Calculations on the reaction AlBr2* + F* + SiBr4(g) → AlBr3* + SiFBr3(g) at a top Al atom (originally bonded to 5 F) on α-AlF3(11-20) (1.39 nm² supercell) with ωB97M-V//r2SCAN+rVV10 (remark: not checked against measurements; a state may be metastable) yield an energy change on ligand uptake of 0.04 eV.
With HSE06-D3(BJ)//r2SCAN+rVV10, we obtain for the reaction Ga* + Cl* + HNMe2(g) → Ga(NMe2)* + HCl(g) at a top Ga atom (originally bonded to 3 N and 2 Cl) on GaN(0001), with three Cl for every four top Ga atoms (1.05 nm² cell) (remark: not checked against measurements; the polar slab has an unscreened field) an energy change on ligand uptake of 1.27 eV.
Calculations on the reaction Hf* + F* + NH3(g) → Hf(NH2)* + HF(g) at a top Hf atom (originally bonded to 6 F) on HfF4(100) surface (1.52 nm² supercell) with RPBE//r2SCAN+rVV10 (remark: not checked against measurements) yield an energy change on ligand uptake of 0.85 eV.
With RPBE//r2SCAN+rVV10, we obtain for the reaction Ga(HCOO)* + F* + HCOOH(g) → Ga(HCOO)2* + HF(g) at a top Ga atom (originally bonded to 5 F) on a-GaF3 (1.39 nm² supercell) (remark: not checked against measurements; one site of one small amorphous model) an energy change on ligand uptake of 0.00 eV.
Calculations on the reaction Cu* + TMEDA(g) → Cu(TMEDA)* (TMEDA = tetramethylethylenediamine) at a top Cu atom (originally bonded to 3 Br) on CuBr(110) surface (1.78 nm² supercell) with rev-vdW-DF2//r2SCAN+rVV10 (remark: not checked against measurements; the whole slab distorted, so it may not be the real surface) yield an energy change on ligand uptake of -1.20 eV.
With RPBE//r2SCAN+rVV10, we obtain for the reaction Al* + F* + Zn(C2H5)2(g) → Al(C2H5)* + ZnF(C2H5)(g) at a top Al atom (originally bonded to 3 F and 3 O) on fluorinated alpha-Al2O3(0001), 10.2 F/nm² (reconstructed surface, 1.37 nm² cell) (remark: not checked against measurements; a state may be metastable; the surface has many rebuilt forms, and lower ones may exist) an energy change on ligand uptake of 0.63 eV.
Calculations on the reaction In* + CH3OH(g) → In(OCH3)* + H* (on O) at a top In atom (originally bonded to 5 O) on clean bixbyite In2O3(111) (1.78 nm² supercell) with ωB97M-V//r2SCAN+rVV10 (remark: not checked against measurements; a state may be metastable) yield an energy change on ligand uptake of -1.62 eV.
With RPBE//r2SCAN+rVV10, we obtain for the reaction GaCl3* + THF(g) → GaCl3(THF)* at a top Ga atom (originally bonded to 3 O) on clean β-Ga2O3(010) (1.37 nm² supercell) (remark: not checked against measurements; a state may be metastable; the surface is metastable, as it has a lower form) an energy change on ligand uptake of 0.31 eV.
Calculations on the reaction Sn* + NMe3(g) → Sn(NMe3)* at a top Sn atom (originally bonded to 5 O and 1 F) on fluorinated rutile SnO2(110), with 9.3 F per nm² (1.29 nm² cell) with rev-vdW-DF2//r2SCAN+rVV10 (remark: not checked against measurements; a state may be metastable; sensitive to the slab's thickness) yield an energy change on ligand uptake of -0.27 eV.
With HSE06-D3(BJ)//r2SCAN+rVV10, we obtain for the reaction ZrI2* + F* + HI(g) → ZrI3* + HF(g) at the added Zr atom (originally bonded to 6 F) on β-ZrF4(100) plus one ZrF4 formula unit (1.54 nm² supercell) (remark: not checked against measurements) an energy change on ligand uptake of 0.22 eV.
Calculations on the reaction Ba* + CO(g) → Ba(CO)* at a top Ba atom (originally bonded to 7 F) on BaF2(111) (1.48 nm² cell) with ωB97M-V//r2SCAN+rVV10 (remark: not checked against measurements) yield an energy change on ligand uptake of -0.17 eV.
With r2SCAN+rVV10, we obtain for the reaction Zr(HCOO)3* + F* + HCOOH(g) → Zr(HCOO)4* + HF(g) at a top Zr atom (originally bonded to 6 F; already out on the surface, 6.4 Å from its lattice site) on fluorinated (-111) surface of monoclinic ZrO2 with 18.0 F atoms per nm² (reconstructed surface, 1.33 nm² cell) (remark: not checked against measurements; includes a rearrangement of the surface; the last uptake includes an O atom's return to its site; the surface has many rebuilt forms, and lower ones may exist; the surface is metastable, as it has a lower form) an energy change on ligand uptake of -0.11 eV.